Task: estimate the HSE06 on r²SCAN geometries result for a Ga atom (bonded to 4 O; 3.95 Å from the defect) at interstitial H (charge -1; as a hydroxyl; nearest metals Ga at 2.3 Å, Ga at 2.4 Å, Ga at 2.6 Å, Ga at 2.7 Å and Zn at 3.1 Å) in Ga-Zn-O in the amorphous phase (Ga:Zn at. ratio 5:1) (remark: such values missed their lab check; a learned potential made the glass; metals trap two of the electrons).
Answer: gallium-71 quadrupolar coupling C_Q 13.4 MHz